Computed values

Cu2MgO4 [No. 74], Li_i[0] center, 28-atom cell, from the pure elements by HSE (remark: doubtful: it includes the strain energy of another functional's geometry) -> defect formation energy -5.73 eV
HfNbCN [P3m1], neutral Hf vacancy (next to 6 N), 32-atom cell, from the pure elements by BEEF-vdW (remark: doubtful: it includes the strain energy of another functional's geometry) -> defect formation energy 3.42 eV
Ti2Co3Al3 [P4mm], neutral Al vacancy (12-fold site), 32-atom cell, from the pure elements by r2SCAN-L (remark: doubtful: it includes the strain energy of another functional's geometry) -> defect formation energy 2.11 eV
Ru2PtAg [Cm], neutral Ru-on-Pt antisite, 36-atom cell, from the pure elements by GGA-PBEsol -> defect formation energy 0.57 eV